DFT (r2SCAN) run on hydrogen interstitial near the heterointerface of an amorphous HfO2 film on amorphous Al2O3, host a-HfO2, depth from interface 2: 4.5 Å, bonded neighbors: 1 O at q = +1, 2 Hf at q = -1 (remark: one site in one model; not converged with the cell's size; the same calculation in HSE06 missed its lab check) finished: +1/-1 trap level above the valence band edge of amorphous HfO2 = 2.58 eV
hybrid DFT (HSE06) run on near-interface Ti_Hf in an a-HfO2/a-SiO2 stack, site in the amorphous HfO2 film, 0.4 Å off interface 2, CN = 7 (O) (remark: one site in one model; a metastable level; the glass itself may hold the carrier; includes a wider rearrangement of the stack; not converged with the cell's size; this method missed its lab check) finished: -2/-3 trap level above the valence band edge of amorphous HfO2 = 4.66 eV, depth of the (-2/-3) defect level below the conduction band edge of amorphous HfO2 = 0.90 eV, -2/-3 trap level above the valence band edge of amorphous SiO2 = 5.13 eV, depth of the (-2/-3) defect level below the conduction band edge of amorphous SiO2 = 2.35 eV
hybrid DFT (HSE06) run on oxygen interstitial near the heterointerface of an amorphous HfO2 film on amorphous InGaZn4O7, 2.8 Å into the amorphous InGaZn4O7 from interface 1, bonded to 1 In + 1 O + 1 Zn at charge +1, bonded to 1 Ga + 3 Zn at charge -2 (remark: one site in one model; a metastable level; the glass itself may hold the carrier; the defect moves or rebonds away from this site; its depth differs with its charge; this method missed its lab check) finished: -1/-2 trap level above the valence band edge of amorphous HfO2 = 1.39 eV, depth of the (-1/-2) defect level below the conduction band edge of amorphous HfO2 = 4.17 eV
hybrid DFT (HSE06) run on near-interfacial V_O in an amorphous HfO2/In3GaZn2O8 bilayer, both layers amorphous, site with 1 Hf and 3 In neighbors in amorphous In3GaZn2O8, 0.7 Å away from interface 2 (remark: one site in one model; one charge is only metastable; the glass itself may hold the carrier; not converged with the cell's size; a lower structure may be missing; this method missed its lab check) finished: +2/0 trap level above the valence band edge of amorphous HfO2 = 2.53 eV, depth of the (+2/0) defect level below the conduction band edge of amorphous HfO2 = 3.03 eV
HSE06+D3(BJ) run on O vacancy near the interface between amorphous HfO2 and monolayer WS2, HfO2 on top, site in the amorphous HfO2 film, 6.1 Å off interface 1, CN = 3 (Hf) (remark: one site in one model; one charge is only metastable; includes a wider rearrangement of the stack; not converged with the cell's size; a lower structure may be missing; this method missed its lab check) finished: +2/0 trap level above the valence band edge of amorphous HfO2 = 4.07 eV, depth of the (+2/0) defect level below the conduction band edge of amorphous HfO2 = 1.49 eV
hybrid DFT (HSE06) run on oxygen interstitial near the heterointerface of an amorphous HfO2 film on amorphous InGaZnO4, on the a-InGaZnO4 side, 1.4 Å from interface 1, bonds: 1 O at charge +2, 1 Ga and 3 Zn at charge -2 (remark: one site in one model; a metastable level; the glass itself may hold the carrier; includes a wider rearrangement of the stack; the defect moves or rebonds away from this site; this method missed its lab check) finished: -1/-2 trap level above the valence band edge of amorphous HfO2 = 1.60 eV, depth of the (-1/-2) defect level below the conduction band edge of amorphous HfO2 = 3.95 eV